First-principles data

Formula; System; Functional; Remark; Result
OH-terminated α-cristobalite SiO₂(101) bearing 4.9 single Si–OH groups per square nanometer; "O atom (in a molecule with no bond to the surface; bonded to H and O; accepting an H bond from O, donating an H bond to O) of intact adsorbed H2O2, coverage 0.61 per nm²"; r2SCAN ΔSCF on r2SCAN+rVV10 geometries; not checked against measurements; initial-state part of the O 1s shift (relative to O bonded to H and O in gaseous H2O2) 0.84 eV
amorphous Si₃N₄ bearing 4.3 NH₂ groups and 4.3 NH groups per square nanometer; "O atom (bonded to Ru; accepting 2 H bonds from N) of intact adsorbed RuO4, coverage 0.86 per nm²"; r2SCAN ΔSCF on r2SCAN+rVV10 geometries; "not checked against measurements; one small patch, and a learned potential made the glass; the surface is metastable, as it has a lower form; a bond of the surface opens"; O 1s XPS shift due to initial-state effects, relative to Ru-bound O in RuO₄ vapor -2.61 eV